## BiSbI6 (space group R3, No. 146), 2D sheet, 3 layers
r2SCAN+D3(BJ) results
E_vac − E_CBM: 3.9 eV

## zinc-blende GaN (space group F-43m), (110) surface, 7.9 Å film
DFT (PBE) results
E_vac − E_CBM: 4.0 eV
measured: GaN (P63mc): electron affinity = 4.1 eV (n-type)

## ZnAs (space group Pbca), (001) surface, 11.5 Å film
DFT (PBE) results
E_vac − E_CBM: 4.1 eV

## BiSbSe3, 2D sheet
DFT (LDA) results
E_vac − E_CBM: 5.3 eV

## hexagonal CdS, (10-10) slab, 3.6 Å film
PBE0@PBE results
E_vac − E_CBM: 3.1 eV
measured: CdS (P63mc): electron affinity = 4.5 eV (approximate value)

## Al2BP3 (space group I-4m2, No. 119), (100) slab, 7.2 Å film
HSE06@PBE results
E_vac − E_CBM: 4.5 eV

## Mg3STe2 (space group P3m1, No. 156), (11-20) slab, 6.5 Å film
HSE06@PBE results
E_vac − E_CBM: 3.0 eV

## ordered MgS0.5Se0.5 (space group R-3m, No. 166), (11-20) slab, 7.5 Å film
DFT (r2SCAN) results
E_vac − E_CBM: 3.3 eV

## Al6AsP2Sb3 (space group Cm, No. 8), (010) slab, 18.6 Å film
PBE0@PBE results
E_vac − E_CBM: 3.8 eV

## Mg5S4Se (space group R3m), (11-20) surface, 6.0 Å film
PBE+D3 results
E_vac − E_CBM: 2.8 eV

## hexagonal InN, (11-20) slab, 9.0 Å film
DFT (PBE) results
E_vac − E_CBM: 4.9 eV
measured: InN (P63mc): electron affinity = 5.7 eV

## ordered PbS0.5Se0.25Te0.25 (space group C2/m, No. 12), (100) slab, 7.0 Å film
DFT (PBE) results
E_vac − E_CBM: 4.7 eV

## MgHgZnTe3 (space group P3m1, No. 156), (11-20) slab, 11.2 Å film
DFT (r2SCAN) results
E_vac − E_CBM: 3.9 eV

## SiC (space group P-6m2, No. 187), 2D sheet, 2 layers
rev-vdW-DF2 results
remark: doubtful
E_vac − E_CBM: 2.9 eV
measured: SiC (6H, P63mc): electron affinity = 3.45 eV

## Bi2InSbTe6, 2D sheet
LAK results
remark: doubtful
E_vac − E_CBM: 4.5 eV

## ScSb3SeTe5 (space group Cm, No. 8), 2D sheet, 1 layer
DFT (LDA) results
remark: doubtful
E_vac − E_CBM: 4.1 eV

## BaCO3 (space group R3m, No. 160), (11-20) slab, 8.1 Å film
HSE06@PBE results
E_vac − E_CBM: 1.0 eV

## Ga6Se5S, 2D sheet
DFT (PBEsol) results
remark: doubtful
E_vac − E_CBM: 3.8 eV

## HfSSe (space group P3m1), sheet, 5 layers
PBE+D3(BJ) results
remark: doubtful
E_vac − E_CBM: 5.1 eV

## In5AlN6 (space group P31m), (10-10) surface, 10.4 Å film
PW91 results
E_vac − E_CBM: 4.7 eV

## CdHg2Te3 (space group P3m1, No. 156), (11-20) slab, 9.2 Å film
DFT (r2SCAN) results
E_vac − E_CBM: 4.1 eV

## rock-salt NaCl, (110) slab, 21.8 Å film
DFT (PBEsol) results
E_vac − E_CBM: 1.8 eV
measured: NaCl (rock salt, Fm-3m): electron affinity = 0.5 eV (single crystal, from lowering of Na work function at Na colloids in NaCl, photoconductivity versus photoemission threshold)

## gray As, 2D sheet, 2 layers
PBE+D3(BJ) results
E_vac − E_CBM: 4.1 eV

## cinnabar-type HgSe, (10-10) slab, 13.5 Å film
DFT (PBEsol) results
E_vac − E_CBM: 4.7 eV